First-principles data

* CaCo2Si2 (space group I4/mmm): r2SCAN interband ε2 (0.5 eV) 31, interband ε2 (0.75 eV) 29, interband ε2 (1 eV) 23, interband ε2 (1.25 eV) 26, interband ε2 (1.5 eV) 18, interband ε2 (2 eV) 12